Computed values

methylated a-SiO2 (SiOCH model) with 2.8 Si-CH3 and 1.4 OH per nm², benzotriazole adsorbed, 1.45 nm² cell | transition-state theory on ωB97M-V//r²SCAN+rVV10 (remark: not checked against measurements; one patch of a glass that a learned potential made; the slab may have a lower form) | Arrhenius activation energy of molecular desorption (250 °C): 0.84 eV | log10 of the rate constant of molecular desorption in s⁻¹ (150 °C): 7.7 | log10 of the rate constant of molecular desorption in s⁻¹ (250 °C): 9.6 | log10 of the rate constant of molecular desorption in s⁻¹ (350 °C): 10.9 | log10 of the rate constant of molecular desorption in s⁻¹ (450 °C): 11.8
clean (110) facet of W, (tert-butylimido)tris(dimethylamido)tantalum adsorbed, 1.13 nm² cell | transition-state theory on r²SCAN+rVV10 | Arrhenius activation energy of molecular desorption (250 °C): 4.59 eV | log10 of the prefactor of molecular desorption in s⁻¹ (250 °C): 24.0 | log10 of the rate constant of molecular desorption in s⁻¹ (150 °C): -30.7 | log10 of the rate constant of molecular desorption in s⁻¹ (250 °C): -20.2 | log10 of the rate constant of molecular desorption in s⁻¹ (350 °C): -13.1 | log10 of the rate constant of molecular desorption in s⁻¹ (450 °C): -8.0
a-Si3N4 surface bearing 4.3 NH2 groups and 4.3 NH groups per nm², hexafluoroacetylacetone (enol) adsorbed, 1.16 nm² cell | transition-state theory on rev-vdW-DF2//r²SCAN+rVV10 (remark: not checked against measurements; one patch of a glass that a learned potential made; the slab has a lower form) | Arrhenius activation energy of molecular desorption (250 °C): 0.62 eV | log10 of the rate constant of molecular desorption in s⁻¹ (150 °C): 10.7 | log10 of the rate constant of molecular desorption in s⁻¹ (250 °C): 12.1 | log10 of the rate constant of molecular desorption in s⁻¹ (350 °C): 13.1
amorphous HfO2 with 6.7 OH per nm², bis(ethylcyclopentadienyl)ruthenium adsorbed on a full inhibitor layer of acetic acid (bound by AcOH + OH* → C2H3O2* + H2O; 6.7 per nm²), 1.19 nm² cell | transition-state theory on r²SCAN+rVV10 (remark: not checked against measurements; one patch of a glass that a learned potential made; with estimated vibrations) | Arrhenius activation energy of molecular desorption (250 °C): 0.64 eV | log10 of the prefactor of molecular desorption in s⁻¹ (250 °C): 18.2 | log10 of the rate constant of molecular desorption in s⁻¹ (150 °C): 10.6 | log10 of the rate constant of molecular desorption in s⁻¹ (250 °C): 12.1 | log10 of the rate constant of molecular desorption in s⁻¹ (350 °C): 13.0
clean a-Al2O3 surface, methoxo(methyl)bis(methylcyclopentadienyl)hafnium adsorbed, 1.11 nm² cell | transition-state theory on r²SCAN+rVV10 (remark: one patch of a glass that a learned potential made; the adsorbed molecule has a nearly broken bond) | Arrhenius activation energy of molecular desorption (250 °C): 2.68 eV | log10 of the prefactor of molecular desorption in s⁻¹ (250 °C): 20.8 | log10 of the rate constant of molecular desorption in s⁻¹ (150 °C): -11.1 | log10 of the rate constant of molecular desorption in s⁻¹ (250 °C): -5.0 | log10 of the rate constant of molecular desorption in s⁻¹ (350 °C): -0.8 | log10 of the rate constant of molecular desorption in s⁻¹ (450 °C): 2.1
bare Ru(0001), bis(cyclopentadienyl)ruthenium adsorbed on a full inhibitor layer of butanal (bound by butanal → C4H7O* + ½ H2; 3.8 per nm²), less one molecule per cell,, 1.57 nm² cell | transition-state theory on r²SCAN+rVV10 (remark: not checked against measurements; with estimated vibrations) | Arrhenius activation energy of molecular desorption (250 °C): 0.78 eV | log10 of the prefactor of molecular desorption in s⁻¹ (250 °C): 16.3 | log10 of the rate constant of molecular desorption in s⁻¹ (150 °C): 7.0 | log10 of the rate constant of molecular desorption in s⁻¹ (250 °C): 8.8 | log10 of the rate constant of molecular desorption in s⁻¹ (350 °C): 10.0